GGA-PBEsol predicts that neutral interstitial hydrogen (H_i) in Ti3Al (space group P63/mmc) (24-atom cell, Al-rich growth conditions) has a defect formation enthalpy ΔH_f of -0.8 eV.

GGA-PBEsol gives a neutral magnesium vacancy (V_Mg) in MgZn2O3 (space group I-4m2) (-2.4% biaxial (001) strain, 30-atom supercell, elemental reference states) a defect formation enthalpy ΔH_f of 8.0 eV.